First-principles data

At the r2SCAN+rVV10 level, the reaction AlCH3(g) + H* → AlH(CH3)* (insertion in a surface bond) at a surface Si atom at a step's edge on H-passivated 4H-SiC(000-1) surface with bilayer steps (2.62 nm² cell) shows a R(Al-Si) in the transition-state geometry, new bond of 2.45 Å, a R(Al-H) in the transition-state geometry, new bond of 1.68 Å, a TS bond length of the Si–H bond that is cleaved of 1.98 Å and a lower bound on the imaginary frequency of the transition state of 341 cm^-1.